According to r2SCAN meta-GGA, Ti6VZn5 (No. 65) has a plasma frequency of 1.54 eV, a root mean square (RMS) electron velocity on the Fermi surface of 1.73 ×10⁵ m/s, a ρ0λ product of 39.4 ×10⁻¹⁶ Ω m², a minimum unscreened plasma frequency of 1.31 eV, an ωp,max of 1.75 eV and a ρ0λ along the best axis of 30.5 ×10⁻¹⁶ Ω m².
At the r2SCAN meta-GGA level, Sc2TiAl3 (No. 74) shows a plasma frequency of 1.88 eV, a root mean square (RMS) electron velocity on the Fermi surface of 2.25 ×10⁵ m/s, a ρ0λ product of 36.4 ×10⁻¹⁶ Ω m², a minimum unscreened plasma frequency of 1.53 eV, an ωp,max of 2.40 eV and a ρ0λ along the best axis of 24.8 ×10⁻¹⁶ Ω m².
At the r2SCAN meta-GGA level, ZrPt7 (No. 139) shows a plasma frequency of 4.07 eV, a root mean square (RMS) electron velocity on the Fermi surface of 3.20 ×10⁵ m/s, a ρ0λ product of 12.1 ×10⁻¹⁶ Ω m², a minimum unscreened plasma frequency of 2.82 eV, an ωp,max of 4.57 eV and a ρ0λ along the best axis of 10.1 ×10⁻¹⁶ Ω m².
At the r2SCAN meta-GGA level, Fe2NbSn (No. 225) shows a plasma frequency of 3.61 eV, a root mean square (RMS) electron velocity on the Fermi surface of 4.39 ×10⁵ m/s and a ρ0λ product of 17.7 ×10⁻¹⁶ Ω m².